Calculated properties

| Formula | Space group | Case | Method | Remark | Result |
|---|---|---|---|---|---|
| 4H-CSi | - | defect pair of the C vacancy and P replacing C (VC–PC), hexagonal–hexagonal C site pair, spin magnetic moment per defect of 1 μB at charge 0 and 0 μB at charge -1 | HISS | one charge is never the lowest (negative U) | configuration-coordinate difference ΔQ between the q = 0 and q = -1 equilibrium geometries 3.02 amu^½ Å; largest single-atom relaxation between charge states 0 and -1 0.51 Å |
| α-quartz SiO2 | P3221 | Sn on Si's site next to a vacancy of Si, net spin 0 μB at charge -2 and 1 μB at charge -3 | DD-r2SCAN | the same atoms are lower as another defect; it has rearranged away from the named sites; one charge is never the lowest (negative U); an unsure charge correction | configuration-coordinate difference ΔQ between the q = -2 and q = -3 equilibrium geometries 10.81 amu^½ Å; largest single-atom relaxation between charge states -2 and -3 1.24 Å |
| rutile O2Sn | P4_2/mnm | Si replacing Sn (SiSn), spin-polarized, total moment 1 μB at charge state +1 and 0 μB at charge state 0 | HSE06 hybrid DFT | - | configuration-coordinate difference ΔQ between the q = +1 and q = 0 equilibrium geometries 3.17 amu^½ Å; largest single-atom relaxation between charge states +1 and 0 0.24 Å |
| beta-Ga2O3 | C2/m | Sn on Ga's site next to a vacancy of O, on the Ga site with 4 O neighbours at a mean 1.84 Å and the O site with 3 Ga neighbours at a mean 1.91 Å, net spin 1 μB at charge +2 and 0 μB at charge +1, in a metastable form at charge +2 | HISS | one charge is never the lowest (negative U); the pair isn't bound at some charges | configuration-coordinate difference ΔQ between the q = +2 and q = +1 equilibrium geometries 3.43 amu^½ Å; largest single-atom relaxation between charge states +2 and +1 0.25 Å |
| cubic GaP | - | Pt replacing Ga (PtGa), spin-polarized, total moment 1 μB at charge state 0 and 0 μB at charge state -1 | HSE06 hybrid DFT | the spin is unsure | configuration-coordinate difference ΔQ between the q = 0 and q = -1 equilibrium geometries 3.28 amu^½ Å; largest single-atom relaxation between charge states 0 and -1 0.17 Å |
| C | Fd-3m | S on C's site, net spin 1 μB at charge +1 and 0 μB at charge 0 | r2SCAN meta-GGA | - | configuration-coordinate difference ΔQ between the q = +1 and q = 0 equilibrium geometries 1.72 amu^½ Å; largest single-atom relaxation between charge states +1 and 0 0.17 Å |
| H interstitial close to the Si(001)/Al2O3 interface | - | 0.5 Å into the amorphous Al2O3 from interface 1, the upper (001) face of Si against Al2O3, bonded to 1 O at charge +1, bonded to 1 Al at charge -1 | HSE06 hybrid DFT | one site in one model; its depth differs with its charge; this method missed its lab check; includes rebonding | configuration-coordinate difference ΔQ between the +1 and -1 charge states 8.2 amu^½ Å |
| diamond-cubic Ge | Fd-3m | C on Ge's site next to C on Ge's site, net spin 1 μB at charge -1 and 0 μB at charge -2 | DD-r2SCAN | the spin is unsure; the pair isn't bound at some charges | configuration-coordinate difference ΔQ between the q = -1 and q = -2 equilibrium geometries 1.44 amu^½ Å; largest single-atom relaxation between charge states -1 and -2 0.16 Å |